We ran hybrid DFT (HSE06) on CaAl3(NO2)F12 [No. 63] and found that its computed Eg^dir is 5.65 eV.
We ran hybrid DFT (HSE06) on K3Cu3P2 [No. 166] and found that its computed Eg^dir is 2.09 eV.
We ran hybrid DFT (HSE06) on MgSnAsP [No. 24] and found that its computed Eg^dir is 1.66 eV.
We ran r2SCAN+rVV10 on CuAlTeSe [No. 24] and found that its computed Eg^dir is 1.20 eV.
When ZnBe3Te4 [P-43m] is calculated with hybrid DFT (HSE06), the computed Eg^dir is 2.70 eV.
We ran HSE06+D3 on ZnInGaSnP4 [No. 82] and found that its computed Eg^dir is 2.04 eV, its computed SOC-corrected band gap is 2.00 eV, its density ρ is 4.65 g/cm^3 and its decomposition energy (negative if stable) is 7 meV atom⁻¹.
When Ag2MgSiTe4 [No. 82] is calculated with hybrid DFT (HSE06), the computed Eg^dir is 1.75 eV.
When RbLuZnF6 [No. 74] is calculated with PBE0, the computed Eg^dir is 7.40 eV, the density ρ is 4.38 g/cm^3 and the decomposition energy (negative if stable) is 47 meV atom⁻¹.